The (010) surface of Ba2 La1 O6 Ta1 (#12) (film 9.1 angstroms in thickness) was studied in DFT-PBEsol, where its electron affinity (EA) equals 2.9 eV.
Within LAK, substitutional I on the Se site (site 2 of 3) in a sheet of Mo2 S5 Se3 W2 (dopant: I, 16.7%) (remark: doubtful) is found to have an electron affinity (EA) of 3.6 eV.